r2SCAN predicts that an O vacancy with 2 N in place of 2 O beside it near the interface of amorphous HfO2 on amorphous SiO2 (1.2 angstroms inside the HfO2 (amorphous) from interface 1) (remark: one site in one model; a metastable level in HSE06; involves a charge at which two N have bonded as N2 or its anion; a nearby site is lower; a lower state of another sort isn't counted; the defect moves or rebonds away from this site; includes a wider rearrangement of the stack; an unsure charge correction; the same calculation in HSE06 missed its lab check) has a transition level above valence band of amorphous HfO2 (+4/+3) of 1.78 eV.